compound & case & method & remark & result \\
\hline
cubic diamond (C) & molybdenum substitutional, growth conditions chosen to minimise the dopant's formation energy, chemical potentials of -0.43 eV (Mo) and 0.12 eV (C) referenced to the elements & r2SCAN with HSE06 band edges & not converged with the cell's size; an unsure finite-size correction; not checked against measurements & formation energy in the +2 charge state with the Fermi level at the valence band maximum 11.56 eV \\
H adatom on Mo(110) precovered with 1.8 CH$_{2}$CHCHCH$_{2}$ per nm² & slab area 1.12 × 10⁻¹⁴ cm² per cell & rev-vdW-DF2 & - & Bader charge on the adsorbate (net) -0.46 e; work-function difference between the surface with and without the adsorbate 0.03 eV; highest adsorbate normal-mode frequency (harmonic approximation) 1230 cm^-1 \\